Crystal & Space group & Functional & Result \\
\hline
Tl2AgFeF6 & R-3 & r2SCAN+U & energy above hull (E$_{hull}$) 0.0 meV atom⁻¹; mass density 7.06 g cm⁻³; ΔH$_{f}$ (incl. SOC) -2.078 eV atom⁻¹ \\
orthorhombic Ba$_{2}$Y$_{2}$CuPtO$_{8}$ & #62 & r2SCAN shifted to the HSE06 gap & threshold energy for direct absorption of 1 per micrometer 2.80 eV; theoretical absorption onset energy minus bandgap 0.02 eV; threshold energy for direct absorption of 10 per micrometer 2.89 eV; direct absorption coefficient at 589 nm 0.00 per μm; ideal solar cell efficiency for a 0.5 μm thick absorber with direct absorption only 7.0 % \\
monoclinic Ca$_{2}$Pd$_{3}$Si$_{2}$ & #12 & r2SCAN & imaginary part of the dielectric constant due to interband transitions at 0.5 eV 34; imaginary part of the dielectric constant due to interband transitions at 0.75 eV 47; imaginary part of the dielectric constant due to interband transitions at 1 eV 38; imaginary part of the dielectric constant due to interband transitions at 1.25 eV 28; imaginary part of the dielectric constant due to interband transitions at 1.5 eV 21; imaginary part of the dielectric constant due to interband transitions at 2 eV 10 \\
Ga2TeS2 & I41md & HSE06 & theoretical smallest direct band-gap energy E$_{g}$,dir 3.14 eV; bandgap calculated with spin–orbit coupling (SOC) 2.87 eV; theoretical smallest direct gap including spin–orbit coupling (SOC) 2.94 eV \\